| Compound | Space group | Case | Method | Result |
|---|---|---|---|---|
| CuPS₃ | P4₂/mnm, no. 136 | 4 GPa | r²SCAN+D4 | static dielectric constant ε_0 9.0 |
| AlBN₂ | P-4m2, no. 115 | uniaxial strain ∥ [100]: -1.5% | DFT (PBEsol) | V/N 7.9 A^3/atom |